crystal & method & remark & D_0 [eV] \\
\hline
gas-phase dissociation MoCp(allyl) → MoCp + allyl & PBE0-D3(BJ)//ωB97X-D3(BJ) & not checked against measurements; a ground state's spin is unsure & 3.61 \\
the gas-phase dissociation HfOCl → HfCl + O & B2GP-PLYP-D3(BJ)//ωB97X-D3(BJ) & not checked against measurements; spin-contaminated & 7.66 \\
dissociation of gaseous FeBr(CO)2 into FeBr(CO) and CO & CCSD(T)//ωB97X-D3(BJ) & not checked against measurements; a ground state's spin is unsure & 0.73 \\
reaction CFCl2I(g) → CCl2I(g) + F(g) & B2GP-PLYP-D3(BJ)//ωB97X-D3(BJ) & not checked against measurements & 4.30 \\
dissociation of gaseous SnCl2(OH) into SnCl2 and OH & CCSD(T)//ωB97X-D3(BJ) & not checked against measurements & 1.84 \\
gas-phase dissociation FeCp(CO)2 → Fe(CO)2 + Cp & B2GP-PLYP-D3(BJ)//ωB97X-D3(BJ) & not checked against measurements; spin-contaminated & 3.99 \\
dissociation of gaseous Si(NH2)4 into Si(NH2)3 and NH2 & ωB97M-V//ωB97X-D3(BJ) & not checked against measurements & 4.92 \\
the gas-phase dissociation BCl3(NH3) → BCl2(NH3) + Cl & r²SCAN-D4//ωB97X-D3(BJ) & not checked against measurements & 4.80 \\
gas-phase dissociation AlH2(OEt) → AlH(OEt) + H & ωB97M-V//ωB97X-D3(BJ) & not checked against measurements & 3.65 \\
gas-phase dissociation GeMe3Cl → GeMe2Cl + CH3 & B2GP-PLYP-D3(BJ)//ωB97X-D3(BJ) & not checked against measurements & 3.37 \\
reaction SbFCl(g) → SbF(g) + Cl(g) & CCSD(T)//ωB97X-D3(BJ) & not checked against measurements & 3.26 \\
reaction RuH2(g) → RuH(g) + H(g) & PBE0-D3(BJ)//ωB97X-D3(BJ) & not checked against measurements & 2.51 \\